formula  space group  case  method  remark  work function Φ [eV]
ordered Ba$_{0.5}$Sr$_{0.5}$ (001) surface  Fd$\bar{3}$m  9.6 Å thick  r²SCAN  -  2.40
MgSc$_{3}$Ir$_{2}$ (110) surface  P4/mmm  4.4 Å thick  rev-vdW-DF2  -  3.68
ruthenium monoboride (10$\bar{1}$0) surface  P6$_{3}$/mmc  12.3 Å thick  WC  -  5.19
CrIr (110) surface  P4/mmm  5.6 Å thick  r²SCAN  doubtful: the run may have ended in a false, metastable or unconverged electronic or spin state  5.03
Ba$_{4}$Sr$_{4}$Ca$_{5}$ (100) surface  I4/m  7.4 Å thick  PBEsol  -  2.41
MnTe2  P-3m1  sheet, 2 layers  rVV10  -  4.81
Sr$_{3}$MgIn (010) surface  Cmcm  11.0 Å thick  PBEsol  -  2.56
PrAu2In  #225  (110)-oriented surface, film thickness 5.0 Å  PBEsol  -  3.37
Sc2RhGa3  P63/mmc  (10-10) surface, 4.5 Å film  HSE06  -  3.51
BaSrSi  F-43m  (110) surface, 13.6 Å film  LDA  doubtful  2.06
Pd$_{3}$In$_{2}$Sb (110) surface  Cmcm  12.2 Å thick  r²SCAN+SOC  -  4.46
NbMoSe$_{2}$Te$_{2}$  Cm  two-dimensional structure, layer count 2  r²SCAN+D3(BJ)  doubtful  5.06
MgNi$_{2}$In (10$\bar{1}$0) surface  P6$_{3}$/mmc  11.1 Å thick  v2-sregTM  -  4.53
CoCu$_{5}$Al (11$\bar{2}$0) surface  R3m  6.4 Å thick  r²SCAN  -  4.37
La2AgSi  P21/m  (010) surface, 4.4 Å film  mBEEF  -  2.58
BaCaSn  -  (001)-cut slab, thickness of about 10 Å, with substitution of the outermost Ba by Pd  r²SCAN  -  3.37